First-principles data

The band of the scissor of PH2 bonded to Si (one mode per cell) at the reacting site after the step PH3(g) → PH2* + H* (at two bonded surface atoms (bare Si and bare Si)) on (110)-oriented silicon with hydrogen surface termination outside the reaction site (1.3 nm² cell) was studied in DFT (PBEsol) (remark: not checked against measurements; the product may have lower forms; rough, from few k-points), where its infrared intensity (per cell, summed over both in-plane directions) equals 5.7 km/mol.
Within DFT (PBEsol), the band of the symmetric N-H stretch of weakly hydrogen-bonded NH2 bonded to Si (7 modes per cell) at the reacting site before the step N-H* + MoF6 → N-MoF5* + HF on β-Si3N4(0001) with 6.0 NH2/nm² and 6.0 NH/nm² (1.5 nm² cell) (remark: not checked against measurements; rough, from few k-points) is found to have an infrared intensity (per cell, summed over both in-plane directions) of 1700 km/mol.